* rhombohedral Ca<sub>2</sub>IrB (R3m), aluminum replacing boron (Al<sub>B</sub>), 1 in 13: PBEsol density of states within about 0.4 eV of the Fermi energy 0.575 states/eV per atom
* monoclinic Mo<sub>2</sub>W<sub>3</sub>Al (Cm): OFR2 density of states within about 0.4 eV of the Fermi energy 0.549 states/eV per atom, Mo<sub>5</sub>Al–W<sub>5</sub>Al mixing energy (C2/m endmembers as reference) -13.49 meV atom⁻¹
* triclinic Ge<sub>3</sub>Sb<sub>2</sub>Se<sub>3</sub>Te<sub>3</sub> (P1), neutral germanium vacancy (V<sub>Ge</sub>) (site 2 of 3), 33-atom cell: rVV10 density of states within about 0.4 eV of the Fermi energy 0.276 states/eV per atom
* Y2IrIn (P4/mmm), Hg substituting for In, 1 in 8: PBEsol density of states within about 0.4 eV of the Fermi energy 0.585 states/eV per atom
* rock-salt HfC (Fm-3m), Sr substituting for Hf, 1 in 16: PBEsol density of states within about 0.4 eV of the Fermi energy 0.222 states/eV per atom
* cubic V<sub>2</sub>WFe (Fm-3m): PBEsol (remark: doubtful: the average over energy may be far from the value at the Fermi level itself, and can even change the other way) density of states within about 0.4 eV of the Fermi energy 0.847 states/eV per atom
* tetragonal BaZn<sub>2</sub>Bi<sub>2</sub> (I4/mmm), neutral bismuth vacancy (V<sub>Bi</sub>), 25-atom cell: r2SCAN density of states within about 0.4 eV of the Fermi energy 0.261 states/eV per atom
* orthorhombic IrCoNiAl<sub>3</sub> (Amm2): HSE06 density of states within about 0.4 eV of the Fermi energy 0.189 states/eV per atom, spin polarization around the Fermi energy 29.70 %, largest on-site spin moment 1.454 μB
* cubic Ca<sub>3</sub>InO (Pm-3m): HSE06 density of states within about 0.4 eV of the Fermi energy 0.438 states/eV per atom
* cubic YAg<sub>5</sub> (F-43m), neutral yttrium antisite on the silver site (Y<sub>Ag</sub>) (6-fold site), 24-atom cell: LDA density of states within about 0.4 eV of the Fermi energy 0.447 states/eV per atom
* C15 NbCo<sub>2</sub> (Fd-3m): PBEsol density of states within about 0.4 eV of the Fermi energy 1.516 states/eV per atom
* rhombohedral Pt<sub>6</sub>Al<sub>8</sub>Si (R-3): AM05 density of states within about 0.4 eV of the Fermi energy 0.183 states/eV per atom